AgZnIn [P3m1], Sn substituting for In, 1 in 9 | r²SCAN+SOC | density of electronic states g(E) within roughly 0.4 eV on either side of the Fermi level: 0.312 states/eV per atom